DFT results

* Cs8Au3I4 (C2/m): r2SCAN+rVV10 mean Bader charge (Cs) 0.76 e, mean Bader charge (Au) -0.83 e, mean Bader charge (I) -0.81 e
* V6WCr2 (P-1): r2SCAN mean Bader charge (V) 0.31 e, mean Bader charge (W) -1.07 e, mean Bader charge (Cr) -0.40 e
* Ti2Ni2Pt (P4/mbm): r2SCAN colour CIELAB (L*) 77, colour CIELAB (a*) 0.00, colour CIELAB (b*) -4, colour CIELAB (C*) 4
* MnPd9Sn2 (P4/mmm): r2SCAN states at Fermi level with spin-orbit coupling 0.57 per eV per atom